Computed values

[PBEsol on HSE06 geometries] Al2SiO5 on (0001) GaN, model's only Ga atom bonded to three N and one H in the GaN in a stack (remark: atoms' shifts narrowly missed their lab check; one small model of the interface): initial-state Ga 2p binding-energy shift (relative to the mean line inside the GaN) = -0.22 eV